Computed values

crystal; space group; case; functional; result
MoW; No. 38; (010) facet, 6.7 Å film; AM05; calculated bandgap energy 0.00 eV
Sn2Pd8Pt; No. 71; (001) facet, 5.9 Å film; MACE-MPA-0 (machine-learned potential); surface formation energy 1.27 J m-2
Ba3SiS5; No. 215; -; r2SCAN; electron effective mass m* 0.65 mₑ
Sc5As4S; No. 87; tin atom occupying an arsenic lattice site, 1 in 16; optB88-vdW; D(E) averaged from about 0.4 eV below to about 0.4 eV above E_F 0.232 states/eV per atom